C16H15NO4S (P-1) | r2SCAN+rVV10 | distance to the convex hull: 233 meV/atom | cohesion energy: 5.00 eV per atom | crystallographic density Dx: 1.51 g/cm3
V4SbSe8 (I-4m2, tetragonal) | r2SCAN+SOC | orbital moment of V for c-axis magnetisation: -0.020 μ_B | orbital moment μL of V for spins parallel to the a axis: -0.020 μ_B